Relaxed structures from a DFT study of P on Si's site next to a vacancy of Si in SiC (P63mc)

They can include metastable forms and reference structures, such as a clean host or a free molecule. Learned potentials proposed many of the starting structures, and made any amorphous part.

A periodic cell (C200PSi198, charge -1, net moment 2 μB), relaxed in DD-r2SCAN (15.1% exact exchange):
399
Lattice="15.3472 0 0 -7.6736 13.291 0 0 0 20.0951" pbc="T T T"
Si 6.138 0.001 -0.001
Si 9.208 0.001 0
Si 12.278 0.001 -0.002
Si 4.603 2.659 -0.001
Si 7.673 2.659 0
Si 10.744 2.659 -0.002
Si 6.138 5.317 -0.001
Si 9.208 5.317 -0.001
Si -4.605 7.975 -0.002
Si 1.534 7.974 -0.001
Si 4.604 7.975 -0.001
Si 7.673 7.975 -0.001
Si -6.14 10.633 -0.002
Si -3.07 10.633 -0.002
Si 0 10.633 -0.001
Si 3.069 10.633 0
Si 6.139 10.633 -0.001
C 0 0 1.881
C 3.07 0.002 1.884
C 6.139 0.001 1.885
C 9.208 0.001 1.884
C 12.279 0.002 1.885
C -1.534 2.659 1.879
C 1.535 2.659 1.88
C 4.604 2.659 1.885
C 7.674 2.659 1.885
C 10.745 2.659 1.885
C -3.07 5.318 1.881
C 0 5.317 1.88
C 3.07 5.318 1.883
C 6.139 5.317 1.884
C 9.208 5.318 1.884
C -4.604 7.976 1.883
C -1.534 7.975 1.883
C 1.535 7.975 1.885
C 4.604 7.975 1.884
C 7.674 7.976 1.884
C -6.138 10.633 1.883
C -3.069 10.634 1.884
C 0 10.634 1.885
C 3.07 10.633 1.885
C 6.139 10.633 1.884
Si -0.001 1.773 2.505
Si 3.069 1.774 2.512
Si 6.139 1.773 2.514
Si 9.209 1.773 2.513
Si 12.282 1.775 2.514
Si -1.535 4.431 2.505
Si 1.536 4.432 2.506
Si 4.605 4.432 2.513
Si 7.674 4.431 2.514
Si 10.743 4.432 2.512
Si -3.069 7.09 2.51
Si 0 7.088 2.512
Si 3.07 7.089 2.513
Si 6.139 7.09 2.514
Si 9.209 7.089 2.513
Si -4.604 9.748 2.512
Si -1.534 9.748 2.513
Si 1.535 9.748 2.514
Si 4.605 9.748 2.514
Si 7.674 9.748 2.513
Si -6.138 12.405 2.51
Si -3.069 12.406 2.513
Si 0.001 12.406 2.514
Si 3.07 12.406 2.513
Si 6.139 12.406 2.512
C 0.001 1.772 4.394
C 3.067 1.776 4.406
C 6.139 1.774 4.404
C 9.211 1.773 4.401
C 12.288 1.779 4.408
C -1.535 4.432 4.394
C 1.536 4.432 4.397
C 4.604 4.432 4.403
C 7.675 4.432 4.404
C 10.744 4.432 4.4
C -3.068 7.091 4.398
C 0.001 7.086 4.406
C 3.07 7.089 4.403
C 6.14 7.09 4.404
C 9.209 7.09 4.403
C -4.603 9.748 4.402
C -1.533 9.747 4.403
C 1.536 9.747 4.404
C 4.605 9.748 4.404
C 7.674 9.748 4.403
C -6.137 12.406 4.398
C -3.069 12.407 4.403
C 0.001 12.406 4.404
C 3.071 12.408 4.401
C 6.14 12.406 4.4
Si 0.003 -0.001 5.02
Si 3.069 0.002 5.025
Si 6.14 0.002 5.026
Si 9.211 0.002 5.027
Si 12.28 0.004 5.025
Si -1.521 2.667 5.022
Si 1.528 2.661 5.01
Si 4.604 2.661 5.027
Si 7.676 2.659 5.027
Si 10.747 2.66 5.025
Si -3.069 5.32 5.02
Si -0.002 5.31 5.01
Si 3.07 5.318 5.026
Si 6.14 5.318 5.026
Si 9.211 5.317 5.028
Si -4.603 7.976 5.025
Si -1.534 7.974 5.025
Si 1.536 7.974 5.027
Si 4.605 7.976 5.026
Si 7.675 7.976 5.027
Si -6.138 10.634 5.025
Si -3.069 10.634 5.025
Si 0.001 10.634 5.026
Si 3.071 10.636 5.027
Si 6.14 10.636 5.028
C 0.005 0.002 6.895
C 3.066 0.011 6.906
C 6.139 0.002 6.908
C 9.212 0.003 6.909
C 12.285 0.016 6.899
C -1.467 2.698 6.929
C 1.492 2.68 6.903
C 4.595 2.66 6.907
C 7.678 2.659 6.908
C 10.76 2.657 6.899
C -3.066 5.321 6.895
C -0.003 5.27 6.903
C 3.069 5.317 6.909
C 6.14 5.317 6.909
C 9.213 5.316 6.91
C -4.601 7.976 6.907
C -1.527 7.967 6.906
C 1.531 7.967 6.907
C 4.605 7.976 6.909
C 7.675 7.976 6.909
C -6.137 10.636 6.907
C -3.068 10.635 6.907
C 0.002 10.633 6.908
C 3.072 10.637 6.908
C 6.14 10.638 6.91
Si 1.522 0.883 7.544
Si 4.604 0.889 7.541
Si 7.677 0.888 7.54
Si 10.751 0.892 7.542
Si 6.14 3.545 7.541
Si 9.221 3.543 7.545
Si -1.544 6.194 7.544
Si 4.606 6.204 7.541
Si 7.677 6.203 7.541
Si 10.748 6.202 7.543
Si -3.067 8.859 7.539
Si 0.002 8.86 7.541
Si 3.07 8.863 7.541
Si 6.14 8.865 7.541
Si 9.211 8.863 7.539
Si -4.605 11.523 7.539
Si -1.533 11.521 7.539
Si 1.537 11.522 7.54
Si 4.608 11.532 7.545
Si 7.675 11.524 7.543
Si 13.828 0.895 7.551
P 0.036 3.566 7.582
Si 3.067 3.554 7.557
Si 12.293 3.555 7.551
Si 1.541 6.197 7.557
C 0.176 3.647 9.263
C 13.811 0.705 9.372
C 1.54 0.887 9.422
C 4.609 0.886 9.427
C 7.673 0.885 9.428
C 10.739 0.884 9.43
C 3.1 3.539 9.433
C 6.147 3.545 9.427
C 9.201 3.54 9.431
C 12.12 3.635 9.372
C -1.532 6.208 9.422
C 1.544 6.233 9.433
C 4.607 6.205 9.428
C 7.677 6.204 9.428
C 10.744 6.215 9.43
C -3.067 8.864 9.426
C 0.002 8.866 9.427
C 3.074 8.868 9.427
C 6.141 8.864 9.428
C 9.211 8.863 9.427
C -4.601 11.521 9.426
C -1.534 11.52 9.427
C 1.533 11.52 9.428
C 4.596 11.516 9.431
C 7.685 11.514 9.43
Si 3.069 0.005 10.047
Si 6.14 0.001 10.049
Si 1.512 2.675 10.014
Si 0.002 5.289 10.014
Si 3.067 5.316 10.047
Si 6.142 5.317 10.048
Si 9.215 5.314 10.049
Si -1.531 7.973 10.047
Si 4.606 7.978 10.048
Si 7.676 7.977 10.048
Si -3.068 10.634 10.048
Si 0 10.634 10.049
Si 6.14 10.641 10.049
Si 0.007 0.013 10.064
Si 9.209 0.001 10.051
Si 12.272 0.011 10.068
Si 10.75 2.649 10.068
Si 4.615 2.66 10.051
Si 7.675 2.658 10.051
Si -3.056 5.317 10.064
Si -4.603 7.978 10.05
Si 1.541 7.984 10.051
Si -6.136 10.633 10.05
Si 3.069 10.635 10.051
C 3.068 0.001 11.93
C 6.137 0 11.933
C 9.205 -0.001 11.936
C 1.521 2.662 11.907
C 4.604 2.657 11.933
C 7.67 2.656 11.935
C 10.734 2.654 11.943
C -3.071 5.321 11.938
C -0.004 5.304 11.907
C 3.068 5.316 11.931
C 6.139 5.317 11.932
C 9.208 5.316 11.933
C -4.603 7.977 11.934
C -1.535 7.974 11.93
C 1.533 7.976 11.933
C 4.603 7.975 11.932
C 7.674 7.976 11.932
C -6.137 10.633 11.934
C -3.07 10.633 11.932
C -0.002 10.633 11.933
C 3.065 10.632 11.935
C 6.138 10.634 11.933
C -7.672 13.288 11.938
C 4.595 13.286 11.943
C 13.791 2.647 12.045
Si -0.042 1.792 12.527
Si 3.052 1.78 12.545
Si 12.299 1.785 12.549
Si -1.539 4.385 12.527
Si 1.522 4.424 12.544
Si -0.003 7.071 12.545
Si 6.135 1.773 12.562
Si 9.209 1.773 12.564
Si 4.6 4.43 12.557
Si 7.674 4.43 12.559
Si 10.748 4.425 12.558
Si -3.069 7.082 12.56
Si 3.067 7.087 12.557
Si 6.138 7.089 12.558
Si 9.21 7.087 12.559
Si -4.605 9.747 12.561
Si -1.535 9.744 12.559
Si 1.533 9.745 12.562
Si 4.603 9.749 12.559
Si 7.673 9.75 12.559
Si -6.144 12.41 12.56
Si -3.073 12.407 12.559
Si -0.001 12.405 12.561
Si 3.07 12.406 12.564
Si 6.136 12.413 12.558
C 3.066 1.774 14.442
C 1.531 4.429 14.443
C 4.603 4.431 14.449
C -0.001 7.086 14.442
C 3.069 7.088 14.449
C 0.011 1.765 14.451
C 6.136 1.772 14.453
C 9.201 1.77 14.455
C 12.256 1.76 14.465
C -1.536 4.445 14.451
C 7.672 4.43 14.451
C 10.742 4.429 14.453
C -3.072 7.091 14.452
C 6.138 7.089 14.45
C 9.207 7.088 14.451
C -4.605 9.747 14.452
C -1.536 9.746 14.45
C 1.532 9.746 14.452
C 4.603 9.747 14.451
C 7.672 9.747 14.451
C -6.138 12.403 14.452
C -3.071 12.405 14.45
C -0.003 12.404 14.453
C 3.063 12.401 14.455
C 6.136 12.406 14.453
Si 13.809 2.657 15.037
Si 0 0.007 15.066
Si 3.066 0.003 15.065
Si 6.137 0 15.07
Si 9.206 0 15.072
Si 12.272 0.003 15.072
Si 1.527 2.654 15.063
Si 4.599 2.658 15.065
Si 7.671 2.657 15.071
Si 10.742 2.652 15.072
Si -3.064 5.314 15.066
Si -0.008 5.313 15.063
Si 3.063 5.313 15.064
Si 6.137 5.316 15.068
Si 9.211 5.314 15.069
Si -4.604 7.974 15.069
Si -1.535 7.971 15.065
Si 1.531 7.971 15.065
Si 4.602 7.975 15.068
Si 7.673 7.975 15.069
Si -6.14 10.634 15.069
Si -3.071 10.633 15.069
Si -0.002 10.632 15.07
Si 3.067 10.632 15.071
Si 6.137 10.637 15.069
C 13.811 2.658 16.945
C 3.068 0.001 16.954
C 6.137 0 16.956
C 9.206 0 16.958
C 1.535 2.66 16.954
C 4.602 2.659 16.954
C 7.671 2.659 16.958
C 10.738 2.66 16.961
C 0.001 5.317 16.954
C 3.068 5.316 16.953
C 6.137 5.317 16.955
C 9.206 5.317 16.956
C 12.275 5.317 16.956
C -4.605 7.975 16.956
C -1.535 7.974 16.954
C 1.533 7.974 16.954
C 4.603 7.974 16.955
C 7.672 7.975 16.955
C -6.14 10.633 16.956
C -3.07 10.633 16.955
C -0.001 10.633 16.956
C 3.068 10.631 16.958
C 6.138 10.632 16.956
C 4.602 13.287 16.961
C 7.672 13.289 16.956
Si 1.532 0.888 17.579
Si 4.602 0.887 17.581
Si 7.673 0.887 17.583
Si 10.743 0.887 17.583
Si 13.811 0.889 17.576
Si -0.004 3.543 17.574
Si 3.066 3.544 17.58
Si 6.137 3.544 17.582
Si 9.208 3.545 17.584
Si 12.279 3.543 17.576
Si -1.535 6.2 17.579
Si 1.533 6.201 17.58
Si 4.602 6.202 17.58
Si 7.673 6.202 17.582
Si 10.743 6.201 17.582
Si -3.07 8.86 17.581
Si -0.001 8.86 17.581
Si 3.068 8.86 17.582
Si 6.138 8.861 17.582
Si 9.208 8.861 17.582
Si -4.606 11.52 17.581
Si -1.536 11.519 17.583
Si 1.534 11.519 17.583
Si 4.604 11.519 17.584
Si 7.672 11.52 17.582
C 1.535 0.886 19.472
C 4.604 0.887 19.474
C 7.673 0.887 19.475
C 10.742 0.886 19.476
C 13.812 0.887 19.472
C -0.001 3.545 19.47
C 3.07 3.545 19.473
C 6.138 3.545 19.474
C 9.207 3.545 19.477
C 12.277 3.545 19.472
C -1.535 6.203 19.472
C 1.535 6.203 19.473
C 4.604 6.203 19.473
C 7.673 6.203 19.474
C 10.741 6.203 19.474
C -3.069 8.861 19.474
C 0 8.861 19.474
C 3.069 8.86 19.474
C 6.138 8.861 19.474
C 9.208 8.861 19.474
C -4.604 11.52 19.474
C -1.535 11.52 19.475
C 1.534 11.519 19.475
C 4.604 11.518 19.477
C 7.673 11.518 19.474
Si -0.001 0.001 20.091
Si 3.069 0.001 20.093
Si -1.535 2.659 20.088
Si 1.534 2.659 20.089
Si -3.07 5.316 20.091
Si 0 5.316 20.089
Si 3.069 5.317 20.092
Si -1.534 7.974 20.093

A periodic cell (C200PSi198, charge -2, net moment 1 μB), relaxed in DD-r2SCAN (15.1% exact exchange):
399
Lattice="15.3472 0 0 -7.6736 13.291 0 0 0 20.0951" pbc="T T T"
Si 6.138 0.001 -0.001
Si 9.209 0.001 -0.001
Si 12.279 0.001 -0.002
Si 4.603 2.659 -0.001
Si 7.673 2.659 0
Si 3.07 5.317 -0.002
Si 6.139 5.317 -0.001
Si 9.207 5.317 0
Si -4.605 7.975 -0.001
Si 1.535 7.974 -0.001
Si 4.604 7.975 -0.001
Si 7.673 7.975 -0.001
Si -6.14 10.633 -0.002
Si -3.07 10.633 -0.002
Si 0 10.633 -0.001
Si 3.07 10.633 0
Si 6.139 10.633 0
C 0 -0.001 1.88
C 3.07 0.001 1.883
C 6.139 0 1.884
C 9.208 0 1.882
C 12.278 0.001 1.883
C -1.534 2.659 1.877
C 1.535 2.659 1.88
C 4.604 2.658 1.885
C 7.673 2.658 1.884
C 10.744 2.658 1.884
C -3.07 5.317 1.88
C 0.001 5.317 1.88
C 3.071 5.317 1.883
C 6.139 5.317 1.885
C 9.208 5.317 1.884
C -4.605 7.975 1.883
C -1.534 7.975 1.883
C 1.535 7.975 1.885
C 4.604 7.975 1.885
C 7.674 7.975 1.885
C -6.139 10.632 1.882
C -3.069 10.633 1.883
C 0 10.633 1.884
C 3.069 10.632 1.884
C 6.139 10.632 1.884
Si -0.001 1.772 2.507
Si 3.068 1.773 2.513
Si 6.139 1.772 2.515
Si 9.209 1.772 2.513
Si 12.282 1.774 2.515
Si -1.535 4.429 2.506
Si 1.535 4.431 2.508
Si 4.604 4.431 2.515
Si 7.674 4.43 2.515
Si 10.743 4.43 2.512
Si -3.07 7.089 2.511
Si 0 7.087 2.513
Si 3.07 7.089 2.515
Si 6.139 7.089 2.515
Si 9.208 7.089 2.515
Si -4.605 9.747 2.514
Si -1.534 9.747 2.514
Si 1.535 9.747 2.515
Si 4.605 9.748 2.516
Si 7.673 9.748 2.516
Si -6.139 12.405 2.511
Si -3.07 12.406 2.514
Si 0.001 12.405 2.514
Si 3.07 12.405 2.514
Si 6.139 12.405 2.514
C 0.001 1.771 4.391
C 3.066 1.775 4.406
C 6.138 1.773 4.404
C 9.21 1.772 4.4
C 12.288 1.778 4.405
C -1.535 4.431 4.39
C 1.535 4.431 4.397
C 4.604 4.431 4.404
C 7.674 4.43 4.404
C 10.744 4.431 4.399
C -3.069 7.09 4.397
C 0.001 7.085 4.405
C 3.07 7.088 4.404
C 6.139 7.089 4.404
C 9.209 7.088 4.404
C -4.604 9.747 4.402
C -1.534 9.746 4.403
C 1.535 9.745 4.404
C 4.605 9.747 4.404
C 7.674 9.747 4.404
C -6.137 12.404 4.396
C -3.07 12.406 4.402
C 0 12.405 4.403
C 3.069 12.405 4.398
C 6.139 12.406 4.399
Si 0.002 -0.001 5.027
Si 3.066 0 5.027
Si 6.139 0 5.028
Si 9.211 0 5.028
Si 12.279 0.003 5.031
Si -1.52 2.664 5.03
Si 1.525 2.659 5.014
Si 4.602 2.659 5.029
Si 7.677 2.657 5.028
Si 10.749 2.656 5.025
Si -3.068 5.318 5.021
Si -0.004 5.308 5.012
Si 3.069 5.316 5.029
Si 6.14 5.316 5.028
Si 9.211 5.315 5.029
Si -4.603 7.975 5.027
Si -1.535 7.973 5.026
Si 1.535 7.973 5.029
Si 4.605 7.976 5.029
Si 7.675 7.976 5.029
Si -6.139 10.635 5.029
Si -3.07 10.633 5.026
Si 0.001 10.633 5.027
Si 3.071 10.636 5.03
Si 6.139 10.638 5.033
C 0.008 0.001 6.888
C 3.065 0.01 6.906
C 6.138 0.001 6.908
C 9.209 0 6.908
C 12.277 0.014 6.891
C -1.466 2.691 6.923
C 1.49 2.679 6.903
C 4.593 2.659 6.908
C 7.677 2.657 6.908
C 10.759 2.654 6.895
C -3.066 5.319 6.892
C -0.005 5.27 6.902
C 3.067 5.315 6.91
C 6.14 5.315 6.909
C 9.213 5.314 6.91
C -4.601 7.973 6.907
C -1.528 7.966 6.906
C 1.53 7.965 6.908
C 4.604 7.975 6.909
C 7.675 7.975 6.91
C -6.139 10.633 6.908
C -3.069 10.633 6.907
C 0 10.631 6.908
C 3.071 10.634 6.908
C 6.139 10.638 6.912
Si 1.514 0.881 7.546
Si 4.601 0.887 7.542
Si 7.677 0.884 7.541
Si 10.755 0.887 7.542
Si 6.139 3.542 7.542
Si 9.224 3.539 7.545
Si 12.3 3.545 7.543
Si -1.545 6.191 7.544
Si 4.605 6.203 7.543
Si 7.678 6.201 7.542
Si 10.75 6.198 7.544
Si -3.068 8.858 7.54
Si 0.001 8.858 7.542
Si 3.069 8.862 7.543
Si 6.14 8.867 7.543
Si 9.211 8.863 7.541
Si -4.608 11.522 7.541
Si -1.534 11.519 7.54
Si 1.538 11.52 7.541
Si 13.823 0.872 7.601
P 0.027 3.562 7.584
Si 3.061 3.551 7.56
Si 1.537 6.193 7.561
Si 4.608 11.537 7.556
Si 7.672 11.531 7.554
C 0.184 3.659 9.26
C 13.803 0.719 9.359
C 1.532 0.883 9.419
C 4.606 0.883 9.428
C 7.672 0.882 9.428
C 10.74 0.875 9.425
C 3.097 3.536 9.435
C 6.147 3.542 9.427
C 9.204 3.535 9.431
C 12.112 3.64 9.36
C -1.531 6.208 9.422
C 1.544 6.233 9.437
C 4.607 6.201 9.429
C 7.678 6.2 9.428
C 10.747 6.21 9.43
C -3.066 8.862 9.427
C 0.001 8.864 9.428
C 3.069 8.86 9.428
C 6.141 8.859 9.429
C 9.215 8.854 9.428
C -4.601 11.518 9.427
C -1.535 11.518 9.427
C 1.531 11.515 9.428
C 4.58 11.496 9.436
C 7.695 11.5 9.435
Si 3.056 0.005 10.044
Si 6.138 0 10.048
Si 12.32 0.018 10.033
Si 15.298 0.029 10.034
Si 1.5 2.668 10.014
Si 4.612 2.657 10.05
Si 7.677 2.655 10.049
Si 0.004 5.287 10.018
Si 3.065 5.312 10.048
Si 6.142 5.314 10.047
Si 9.218 5.309 10.048
Si -1.531 7.971 10.048
Si 4.605 7.976 10.047
Si 7.676 7.974 10.047
Si -3.071 10.634 10.047
Si 0 10.634 10.048
Si 3.07 10.628 10.05
Si 6.139 10.645 10.043
Si 9.208 10.629 10.049
Si 1.543 13.29 10.047
Si 10.757 2.635 10.063
Si -3.05 5.313 10.068
Si -4.602 7.973 10.05
Si 1.541 7.981 10.051
C 3.066 0.001 11.929
C 6.137 -0.001 11.933
C 12.275 -0.001 11.932
C 15.344 0.002 11.929
C 1.522 2.663 11.909
C 4.604 2.656 11.934
C 7.672 2.655 11.935
C 10.74 2.653 11.939
C -3.068 5.322 11.941
C -0.001 5.309 11.913
C 3.069 5.316 11.933
C 6.14 5.315 11.932
C 9.21 5.315 11.933
C -4.602 7.977 11.935
C -1.535 7.974 11.932
C 1.534 7.977 11.935
C 4.604 7.975 11.932
C 7.675 7.974 11.932
C -6.136 10.632 11.935
C -3.07 10.633 11.933
C -0.002 10.633 11.934
C 3.065 10.63 11.936
C 6.138 10.634 11.933
C 1.533 13.289 11.934
C 13.799 2.668 12.079
Si -0.053 1.799 12.525
Si 3.048 1.78 12.542
Si 12.32 1.792 12.54
Si -1.534 4.381 12.541
Si 1.52 4.423 12.544
Si -0.001 7.071 12.547
Si -6.155 12.416 12.55
Si 6.137 12.421 12.549
Si 6.137 1.772 12.559
Si 9.217 1.772 12.56
Si 4.6 4.429 12.555
Si 7.677 4.428 12.557
Si 10.754 4.422 12.556
Si -3.068 7.081 12.561
Si 3.067 7.087 12.556
Si 6.139 7.089 12.556
Si 9.211 7.086 12.557
Si -4.607 9.748 12.559
Si -1.535 9.744 12.558
Si 1.535 9.747 12.561
Si 4.605 9.751 12.555
Si 7.671 9.752 12.555
Si -3.076 12.408 12.556
Si 0.002 12.406 12.558
Si 3.082 12.412 12.553
C 3.068 1.774 14.442
C 1.531 4.43 14.446
C 4.604 4.431 14.449
C 0.001 7.09 14.445
C 3.069 7.089 14.45
C 6.139 7.088 14.45
C -6.138 12.402 14.448
C -3.071 12.406 14.449
C 0.019 1.761 14.457
C 6.137 1.772 14.452
C 9.202 1.771 14.454
C 12.253 1.758 14.466
C 7.674 4.43 14.451
C 10.745 4.429 14.454
C -1.534 4.461 14.466
C -3.072 7.094 14.453
C 9.208 7.088 14.451
C -4.605 9.747 14.452
C -1.536 9.748 14.451
C 1.533 9.747 14.454
C 4.603 9.747 14.451
C 7.673 9.747 14.45
C -0.002 12.404 14.452
C 3.065 12.401 14.452
C 6.137 12.407 14.452
Si -1.536 2.659 15.018
Si 0.001 0.008 15.064
Si 3.064 0.003 15.061
Si 6.137 0 15.067
Si 9.21 0 15.067
Si 12.273 0.005 15.069
Si 10.746 2.65 15.07
Si 1.527 2.652 15.063
Si 4.599 2.657 15.063
Si 7.674 2.656 15.068
Si -3.061 5.318 15.07
Si -0.008 5.317 15.068
Si 3.062 5.313 15.063
Si 6.138 5.315 15.067
Si 9.214 5.313 15.067
Si -4.603 7.975 15.068
Si -1.534 7.972 15.065
Si 1.532 7.973 15.065
Si 4.603 7.976 15.067
Si 7.674 7.976 15.067
Si -6.14 10.636 15.065
Si -3.071 10.634 15.067
Si -0.001 10.633 15.068
Si 3.069 10.635 15.067
Si 6.138 10.64 15.065
C -1.536 2.659 16.941
C 3.068 0.001 16.952
C 6.138 0 16.955
C 9.207 0 16.957
C 1.537 2.661 16.957
C 4.603 2.659 16.953
C 7.672 2.659 16.957
C 10.738 2.66 16.961
C 0.004 5.319 16.96
C 3.07 5.317 16.954
C 6.138 5.317 16.955
C 9.207 5.317 16.956
C 12.273 5.319 16.961
C -4.606 7.975 16.957
C -1.534 7.975 16.955
C 1.535 7.974 16.955
C 4.604 7.974 16.955
C 7.673 7.975 16.955
C -6.14 10.633 16.955
C -3.07 10.633 16.955
C -0.001 10.633 16.956
C 3.069 10.632 16.957
C 6.138 10.632 16.956
C 4.603 13.286 16.961
C 7.673 13.288 16.958
Si 1.531 0.888 17.577
Si 4.602 0.887 17.579
Si 7.674 0.886 17.581
Si 10.745 0.887 17.581
Si 13.812 0.891 17.573
Si -0.005 3.542 17.572
Si 3.067 3.545 17.58
Si 6.137 3.544 17.58
Si 9.209 3.545 17.584
Si 12.281 3.542 17.574
Si -1.535 6.2 17.579
Si 1.534 6.201 17.582
Si 4.603 6.202 17.58
Si 7.673 6.202 17.581
Si 10.742 6.202 17.583
Si -3.07 8.86 17.58
Si 0 8.86 17.581
Si 3.069 8.861 17.581
Si 6.138 8.862 17.581
Si 9.208 8.862 17.581
Si -4.606 11.521 17.579
Si -1.535 11.519 17.582
Si 1.535 11.519 17.581
Si 4.605 11.52 17.583
Si 7.672 11.521 17.581
C 1.535 0.886 19.472
C 4.604 0.887 19.473
C 7.673 0.886 19.474
C 10.742 0.886 19.475
C 13.812 0.886 19.47
C 0 3.544 19.47
C 3.071 3.546 19.474
C 6.138 3.545 19.474
C 9.207 3.545 19.477
C 12.278 3.544 19.471
C -1.535 6.203 19.473
C 1.537 6.204 19.475
C 4.604 6.203 19.473
C 7.673 6.203 19.474
C 10.741 6.204 19.475
C -3.07 8.861 19.474
C 0 8.861 19.474
C 3.069 8.86 19.474
C 6.139 8.86 19.474
C 9.207 8.861 19.473
C -4.605 11.519 19.473
C -1.535 11.519 19.474
C 1.535 11.519 19.474
C 4.604 11.518 19.476
C 7.673 11.517 19.474
Si -0.001 0 20.09
Si 3.068 0.001 20.093
Si -1.535 2.658 20.088
Si 1.534 2.659 20.089
Si 10.744 2.659 20.093
Si -3.07 5.316 20.09
Si 0 5.316 20.089
Si -1.534 7.974 20.093
